With PBEsol, we obtain for ZrRu2Si (Fm-3m, No. 225) (fixed TiRu2Si cell) a theoretical energy gap of 0.15 eV.
With r2SCAN, we obtain for Cu2Al2S3Te (C2, No. 5) a theoretical energy gap of 1.62 eV.
Calculations on Sr4AsBiO (I4mm, No. 107) with r2SCAN yield a theoretical energy gap of 1.47 eV.
With r²SCAN+SOC, we obtain for In3SbSe2 (Immm) (at 0.5 GPa) a theoretical energy gap of 0.00 eV.